DFT results

Formula  Symmetry  Case  Functional  Remark  Result
(0 0 1)-oriented tetragonal PdIn4 surface  P4/nbm  film 17.4 angstroms in thickness  GGA-PBEsol  -  density of states within about 0.2 eV of the Fermi level 0.463 states/eV per atom
tetragonal CsFe2P2  I4/mmm  -  GGA-PBEsol  -  lattice constant a 3.759 Å; lattice constant c 13.92 Å; density 5.175 g/cm³; mean distance to the nearest neighbour 2.449 Å; mean distance from P to its 4 nearest neighbours 2.164 Å
rhombohedral ordered In0.25Ga0.75P0.75As0.25  R3m  substitutional silicon on the arsenic site (SiAs), substitution level 1/4  HSE  -  calculated gap between filled and empty levels 0.000 eV
α-molybdenum diboride  -  substitutional potassium on the molybdenum site (KMo), substitution level 1/8  PBEsol+DMFT  -  largest lasting moment of a d shell in the paramagnet 0.188 μB; largest instantaneous moment of a d shell 1.747 μB
trigonal LiBaAlF6  P312  -  SCAN+rVV10  -  electron effective mass 0.60 m_e
Nb3TeCl7  -  2D sheet  HSE12  -  calculated widest gap near the Fermi level 2.019 eV; calculated gap between filled and empty levels 2.019 eV
orthorhombic Ba2Ag3Al4Sn  C222  substitutional germanium on the aluminum site (GeAl) (site 3 of 3), substitution level 1/12  HSE  -  density of states within about 0.4 eV of the Fermi level 0.401 states/eV per atom
tetragonal Au2AgAl  P4/mmm  -  r²SCAN  -  density of states within about 0.2 eV of the Fermi level 0.251 states/eV per atom
cubic ordered CaSi0.5Ge0.5O3  Fm-3m  -  DFT-LDA  -  formation energy -2.96 eV/atom
tetragonal Ta5W4Pd  P4/mmm  -  PET-MAD-S 1.6 (machine-learned potential)  without LO-TO splitting  highest zone-center phonon 177 cm-1
SiN2  Pa-3  (110) surface, 9.4 Å film  BEEF-vdW  doubtful: it includes the strain energy of another functional's geometry  surface energy 4.39 J/m2
hexagonal MgScGa  P6_3/mmc  neutral missing gallium atom (VGa), 36 atoms per supercell  BEEF-vdW  -  density of states within about 0.4 eV of the Fermi level 0.445 states/eV per atom
(0 1 0)-oriented monoclinic Li2CaI4 surface  C2/m  film 11.4 angstroms in thickness  HISS+SOC  -  calculated smallest direct gap 4.546 eV
trigonal CaBiSbO6  P312  -  r²SCAN  -  electron effective mass 0.44 m_e
cubic CaPtSi  P2_13  substitutional tin on the silicon site (SnSi), substitution level 1/16  r²SCAN  -  substitution energy 0.89 eV
monoclinic Co2Hf3Ge4  C2/m  substitutional silicon on the germanium site (SiGe) (3-fold site), substitution level 1/16  r²SCAN  -  spin polarisation near the Fermi level -7.77 %; largest spin moment on one atom 0.903 μB